First-principles data

r²SCAN shifted to the HSE06 gap run on barium hexatitanate in No. 2 finished: long-wavelength refractive index = 2.27, ε∞ = 5.13, refractive index n (λ = 589 nm) = 2.35, Δn (long-wavelength limit) = 0.056, birefringence Δn at 589 nm = 0.062, V-number = 21
r²SCAN run on Sr₂Au₂Ge in No. 12 finished: computed electronic band gap Eg with SOC included = 0.00 eV
r²SCAN+rVV10 run on Ba₂La₄Bi₃N₂ in No. 139 finished: PDOS(EF) of barium 5d orbitals per eV per atom of Ba = 0.093, PDOS(EF) of lanthanum 5d orbitals per eV per atom of La = 0.60, PDOS(EF) of lanthanum 4f orbitals per eV per atom of La = 0.047, PDOS(EF) of bismuth 6s orbitals per eV per atom of Bi = 0.002, PDOS(EF) of bismuth 6p orbitals per eV per atom of Bi = 0.084, PDOS(EF) of nitrogen 2p orbitals per eV per atom of N = 0.033
r²SCAN+rVV10 run on USn₂Se₄ in No. 55 finished: spin splitting between the valence band edges = 0.34 eV, spin splitting between the conduction band edges = 0.48 eV
r²SCAN run on Ti2Pd3 in C2/m finished: Ti atomic magnetic moment μ(Ti) = 0.48 Bohr magnetons
r²SCAN+rVV10 run on Tl₂AgHg₂Br₈ in No. 12 finished: abs. cross section per particle volume (small sphere in water, 400–700 nm) = 4.0 μm²/μm³, abs. cross section per particle volume (small sphere in water, 700–1350 nm) = 3.1 μm²/μm³
r²SCAN run on RaGe6N8 in Imm2 finished: nearest-neighbour Ge–N distance = 1.79 angstrom, nearest-neighbour Ra–N distance = 2.87 angstrom
r²SCAN run on Ca₂Pd₃GeSi₄ in No. 115 finished: nearest-neighbour Pd–Si distance = 2.39 angstrom, nearest-neighbour Ge–Si distance = 2.54 angstrom, nearest-neighbour Ca–Si distance = 3.14 angstrom
r²SCAN+U run on SrCa₂VF₈ in No. 10 finished: bulk/shear modulus ratio = 2.18, longitudinal sound velocity vL = 5.96 km/s, sound velocity vT (shear mode) = 3.18 km/s, average elastic wave velocity vm = 3.55 km/s, Debye temperature TD = 442 K, minimal lattice thermal conductivity (k_min) = 1.2 W m-1 K-1
r²SCAN run on Sr₂MgReO₆ in No. 87 finished: magnetic Curie temperature = 284 K, molecular-field ordering temperature = 369 K, Curie–Weiss temperature = 369 K, bandwidth of the spin-wave dispersion = 288 meV [experimental value: Curie-Weiss temperature -426 K (double perovskite)]
r²SCAN run on Y₂Co in No. 62 finished: EFG tensor eigenvalue Vzz for Co = -4.20 ×10²¹ V/m², electric field gradient asymmetry η at the cobalt nucleus = 0.17, absolute value of eQV_zz/h at the cobalt nucleus = 42.7 MHz, maximum cobalt nuclear quadrupole resonance (NQR) frequency = 9.12 MHz
r²SCAN run on calcium carbonate in No. 2 finished: DOS effective mass md* of the conduction band = 2.6 mₑ, CB effective density of states at 300 K = 1.1e+20 per cm³, E_CB2 − E_CB1 = 0.54 eV, hole effective mass = 4.0 mₑ, valence-band density-of-states effective mass = 4.5 mₑ, hole effective density of states (Nv) at 300 K = 2.4e+20 per cm³